1. vanadium tantalum oxide VTaO4 (I-4m2): r²SCAN+rVV10 density of states within about 0.2 eV of the Fermi energy 0.162 states/eV per atom, spin polarization P close to the Fermi level 91.01 %, maximum atom-resolved spin moment 1.861 μ_B
2. NiZn, (110) film, about 8 Å thick, with Hg for the outermost Zn: MS2 density of states within about 0.2 eV of the Fermi energy 0.635 states/eV per atom
3. Cd2SSe (P4/nmm): DFT (LDA) density of states within about 0.2 eV of the Fermi energy 0.222 states/eV per atom
4. intermetallic PtBi2(100) (I4/mmm), 5.1 Å slab: DFT-PBE density of states within about 0.2 eV of the Fermi energy 0.408 states/eV per atom
5. TaNbC2 (P4/mmm): DFT-PBEsol density of states within about 0.2 eV of the Fermi energy 0.335 states/eV per atom, Fermi velocity averaged over the Fermi surface 8.683 10⁵ m/s, GH 243.8 GPa, modulus of elasticity (Hill average) 589.0 GPa, C11 641.9 GPa, C12 252.5 GPa
6. CsRb (P21/m), (010) surface, 12.6 Å film: DFT-PBE (remark: doubtful: the k-mesh, or the interpolation on it, may be too coarse) density of states within about 0.2 eV of the Fermi energy 0.804 states/eV per atom
7. intermetallic CoCuAl2(110) (P4/mmm), 6.1 Å slab: DFT-r2SCAN density of states within about 0.2 eV of the Fermi energy 0.397 states/eV per atom, spin polarization P close to the Fermi level 2.08 %
8. B1 InP(110), 5.9 Å slab: rev-vdW-DF2 density of states within about 0.2 eV of the Fermi energy 0.720 states/eV per atom